Q: What does HISS give for a Bi dopant on a Zr site (Bi_Zr) in monoclinic zirconia (overall spin moment 0 μB when the defect charge is +1, 1 μB when it is 0) (remark: one charge is never the lowest (negative U); the host also self-traps holes; such values missed their lab check)?
A: The spectral width of the emission at T = 0 K (h⁺ capture, initial q = 0) is 0.61 eV.

Task: estimate the r²SCAN result for an oxygen divacancy (V_O–V_O) in monoclinic hafnium oxide (3-fold Hf-coordinated O site (mean distance 2.08 Å) and 3-fold Hf-coordinated O site (mean distance 2.08 Å), total magnetic moment 1 μB for q = +3 and 0 μB for q = +2) (remark: the pair isn't bound at some charges; the host also self-traps holes; such values missed their lab check).
Answer: spectral width of the emission at T = 0 K (h⁺ capture, initial q = +2) 0.42 eV

Q: What does HISS give for an O–vacancy defect pair (O_C–V_C) in 4H-silicon carbide (hk configuration on C sites, total magnetic moment 1 μ_B for q = +1 and 0 μ_B for q = 0) (remark: such values missed their lab check)?
A: The FWHM at 0 K of the luminescence from electron capture by a centre of charge +1 is 0.43 eV and the spectral width of the emission at T = 0 K (h⁺ capture, initial q = 0) is 0.40 eV.

Task: estimate the r²SCAN result for a vacancy–H defect pair (V_O–Hᵢ) in HZO in Pc, No. 7 (O site, CN = 2 Hf + 1 Zr, ⟨d⟩ = 2.11 Å, M = 0 μB (q = +3) and 1 μB (q = +2)) (remark: one charge is never the lowest (negative U); the pair isn't bound at some charges; the host also self-traps holes; such values missed their lab check).
Answer: spectral width of the emission at T = 0 K (h⁺ capture, initial q = +2) 0.49 eV

Q: What does HSE give for Bi on Si's site next to interstitial N in diamond cubic Si in Fd-3m (net spin 1 μB at charge +1 and 0 μB at charge 0) (remark: such values missed their lab check)?
A: The FWHM at 0 K of the luminescence from electron capture by a centre of charge +1 is 0.14 eV.

Q: What does HSE give for a Co dopant on an Al site (Co_Al) in wurtzite aluminum nitride (overall spin moment 3 μB when the defect charge is -1, 2 μB when it is -2) (remark: such values missed their lab check)?
A: The spectral width of the emission at T = 0 K (h⁺ capture, initial q = -2) is 0.54 eV.

Task: estimate the DD-r2SCAN result for a N dopant on an O site (N_O) in hafnon (hafnium silicate) (total spin moment of 2 μB in the +3 charge state and 1 μB in the +2 charge state, with a metastable structure in the +2 charge state) (remark: one charge is never the lowest (negative U); the same atoms are lower as another defect; the spin is unsure; such values missed their lab check).
Answer: FWHM at 0 K of the luminescence from electron capture by a centre of charge +3 0.62 eV

Q: What does DD-r2SCAN give for an Al–vacancy defect pair (Al_Ga–V_O) in monoclinic gallium oxide (3 Ga around the O site (mean 1.91 Å) and 6 O around the Ga site (mean 2.00 Å), M = 0 μ_B for charge +2, 1 μ_B for charge +1, charge +2 in its metastable form) (remark: one charge is never the lowest (negative U); the pair isn't bound at some charges; one vibration describes it poorly; the host also self-traps holes; such values missed their lab check)?
A: The spectral width of the emission at T = 0 K (h⁺ capture, initial q = +1) is 0.50 eV.

Q: What does DD-r2SCAN give for C on O's site next to P on Si's site in alpha-quartz SiO2 in P3221 (net spin 2 μB at charge +1 and 1 μB at charge 0) (remark: such values missed their lab check)?
A: The FWHM at 0 K of the luminescence from electron capture by a centre of charge +1 is 0.74 eV and the spectral width of the emission at T = 0 K (h⁺ capture, initial q = 0) is 0.73 eV.

Q: What does HSE give for a Si dopant on an Y site (Si_Y) in cubic yttrium oxide (Y sublattice position coordinated by 6 O atoms, mean separation 2.28 Å, total spin magnetization 1 μB (charge state +2), 0 μB (charge state +1)) (remark: such values missed their lab check)?
A: The FWHM at 0 K of the luminescence from electron capture by a centre of charge +2 is 0.56 eV.

Task: estimate the r²SCAN result for a Cu dopant on a Si site (Cu_Si) in zinc-blende SiGe (alloy with ordered site occupancy, spin-only moment 1 μ_B at charge state 0, 0 μ_B at charge state -1) (remark: the spin is unsure; such values missed their lab check).
Answer: spectral width of the emission at T = 0 K (h⁺ capture, initial q = -1) 0.03 eV

Q: What does HSE give for an Os dopant on a Ga site (Os_Ga) in cubic gallium arsenide (overall spin moment 0 μB when the defect charge is +1, 1 μB when it is 0) (remark: such values missed their lab check)?
A: The FWHM at 0 K of the luminescence from electron capture by a centre of charge +1 is 0.12 eV and the spectral width of the emission at T = 0 K (h⁺ capture, initial q = 0) is 0.12 eV.

Task: estimate the r²SCAN result for a vanadium dopant on a La site in hexagonal lanthanum oxide (overall spin moment 1 μB when the defect charge is +1, 2 μB when it is 0) (remark: the host also self-traps holes; such values missed their lab check).
Answer: spectral width of the emission at T = 0 K (h⁺ capture, initial q = 0) 0.52 eV

Task: estimate the HISS result for a P–vacancy defect pair (P_Si–V_N) in beta-silicon nitride (N sublattice position coordinated by 3 Si atoms, mean separation 1.74 Å, total spin magnetization 1 μB (charge state +1), 0 μB (charge state 0)) (remark: one charge is never the lowest (negative U); such values missed their lab check).
Answer: FWHM at 0 K of the luminescence from electron capture by a centre of charge +1 0.62 eV and spectral width of the emission at T = 0 K (h⁺ capture, initial q = 0) 0.56 eV

Q: What does HISS give for an As dopant on an Al site (As_Al) in alpha-alumina (overall spin moment 0 μB when the defect charge is -2, 1 μB when it is -3) (remark: one charge is never the lowest (negative U); such values missed their lab check)?
A: The spectral width of the emission at T = 0 K (h⁺ capture, initial q = -3) is 0.74 eV.